Simulation summary

Compound  Space group  Theory  Remark  Direction-averaged hole mass mh (harmonic mean) [m0]
rock-salt strontium monosulfide  Fm-3m  DFT (PBEsol)  -  0.503
trigonal tritin tetranitride  P31c  DFT (PBEsol)  doubtful  1.488